* amorphous SiO2 after drying, with exposed, strained Si and a free OH coverage of 1.4 per nm², HfCl4 adsorbed on a full inhibitor layer of butanethiol (bound by BuSH → C4H9S* + H*; 0.7 per nm²), 10 Pa gas pressure, 1.45 nm² cell: transition-state theory on ωB97M-V//r²SCAN+rVV10 (remark: not checked against measurements; one patch of a glass that a learned potential made; the slab has a lower form; with estimated vibrations) log10 of the equilibrium fractional coverage by the intact molecule, ignoring reactions (250 °C) -2.3
* the gas-phase reaction AuMe(PMe3) → AuMe + PMe3: a collision-limit estimate on ωB97M-V//PBE0-D3(BJ) (remark: not checked against measurements) log10 of an upper bound on the high-pressure rate constant in s⁻¹ (200 °C) -3.5, log10 of an upper bound on the high-pressure rate constant in s⁻¹ (300 °C) 0.2, log10 of an upper bound on the high-pressure rate constant in s⁻¹ (400 °C) 2.8
* H-passivated Si(111), reaction AsH3(g) + H* → AsH2* + H2(g) (exchange with a surface group; the two bonds swap partners) at a surface Si atom, computational cell spanning 1.15 nm^2: transition-state theory on HSE06-D3(BJ)//r²SCAN+rVV10 with a ωB97M-V cluster correction (remark: not checked against measurements) log10 of the rate of crossing the barrier in s⁻¹ (from the gas at 1 Torr, per free site, 400 °C) -12.7, log10 of the rate of crossing the barrier in s⁻¹ (from the gas at 1 Torr, per free site, 600 °C) -9.0, log10 of the rate of crossing the barrier in s⁻¹ (from the gas at 1 Torr, per free site, 800 °C) -6.6, log10 of the rate of crossing the barrier in s⁻¹ (from the gas at 1 Torr, per free site, 1000 °C) -5.0
* the gas-phase dissociation SiCl2I2⁻ → SiCl2I⁻ + I: ωB97M-V//ωB97X-D3(BJ) (remark: not checked against measurements) dissociation energy at 0 K 1.33 eV
* single rhodium adatom on suspended monolayer GaSe without defects, as adsorbed: r²SCAN+rVV10 Bader charge of Rh -0.05 e, Hirshfeld moment of Rh 0.69 μB, net spin moment 1 μB, shortest Rh-Ga distance 2.22 Å, shortest Rh-Se distance 2.40 Å
* atomic C adsorbed on Mo/N-terminated β-Mo2N(001): rev-vdW-DF2 (remark: this method missed its lab check) formation energy (against CH4(g) and H2(g)) 0.55 eV
* tetragonal (P42/nmc) Hf0.5Zr0.5O2:Ba with Ba at a cation-site fraction of 3.12% and compensating V_O at an O-site fraction of 1.56%, lattice-matched to the polar phase's (001) plane under +3% biaxial strain, own minimum-energy orientation, cation disorder from a single Zr16Hf15BaO63 SQS: r²SCAN+rVV10 (remark: the tetragonal cell is distorted, and is tetragonal only on average) effective coordination number of Ba 7.9, mean bond length of Ba 2.644 Å, effective coordination number of Hf 6.0, mean bond length of Hf 2.118 Å, effective coordination number of Zr 6.0, mean bond length of Zr 2.137 Å
* glassy HfO2, one H2O molecule, at rest in the lowest-energy site of one cell, centered 0.93 Å from the nearest atom of the pristine glass, shortest contact H–O 1.51 Å: r²SCAN+rVV10 (remark: a learned potential made the glass; bonds of the glass change; for the intact gas, which may also react with the glass) harmonic wavenumber of the guest with the glass held still (7th highest mode) 550 cm-1, harmonic wavenumber of the guest with the glass held still (8th highest mode) 340 cm-1, harmonic wavenumber of the guest with the glass held still (9th highest mode) 290 cm-1
* H interstitial in amorphous In-Ga-Zn-O (In:Ga:Zn = 2:1:1), charge +1, hydroxyl O bonded to Zn at 1.98 and 2.03 Å and Ga at 2.09 Å, next O at 1.6 Å from H: r2SCAN (remark: a learned potential made the glass; this method's wavenumbers just missed their lab check) harmonic O-H stretch wavenumber 3128 cm-1, O-H bond length 0.995 Å, Bader charge of H 0.62 e
* the aqueous cleavage of the Ga-O bond of GaF2(H2O)-OGa(OH)2(H2O) (a cluster model of Ga2O3) by HF2⁻, 3 further explicit waters, etchant at 1 mol/L, a path on which the metal first binds the new group: ωB97M-V/SMD//B3LYP-D4 (remark: this method missed its lab check; the change with temperature is unreliable; the metal has fewer neighbors than in many solids, so may react far more easily than its film; the metal may hold too few waters; ωB97M-V's barriers on metals are below measured ones; forms with a further bridge, which can be much lower, were left out) Gibbs energy barrier at 80 °C (largest rise from the reactants or any minimum reached first) 34.3 kJ/mol, log10 of the Eyring rate per bond in s⁻¹ (80 °C, 1 mol/L of etchant) 7.8
* clean (110) surface of tungsten, O atom (in C8H10O2Ru; bonded to C, and to 2 W of the surface) of the adsorbed product of the step Ru(dmbd)(CO)3 → Ru(dmbd)(CO)2* + CO* (dmbd = 2,3-dimethylbutadiene), adsorbate coverage of 0.88 per nm²: PBEsol ΔSCF on r²SCAN+rVV10 geometries (remark: not checked against measurements; the product may have lower forms) core-level O 1s binding-energy shift (relative to O bonded to C in gaseous Ru(dmbd)(CO)3, after adding the adsorbate-free surface's work function) -2.60 eV
* 3C-gallium phosphide, S incorporated on the P sublattice, charge state +1, free-carrier scattering neglected: PBEsol (partly with r²SCAN force constants) + T-matrix and Boltzmann transport (remark: the same calculation in r2SCAN missed its lab check on dopants that give free carriers; the defect's scattering is probably a little low) lattice thermal conductivity at 300 K (1e17 defects/cm³) 96.9 W/(m K), lattice thermal conductivity at 300 K (1e18 defects/cm³) 96.6 W/(m K), lattice thermal conductivity at 300 K (1e19 defects/cm³) 94.0 W/(m K), lattice thermal conductivity at 300 K (1e20 defects/cm³) 76.8 W/(m K), lattice thermal conductivity at 300 K (1e21 defects/cm³) 40.6 W/(m K)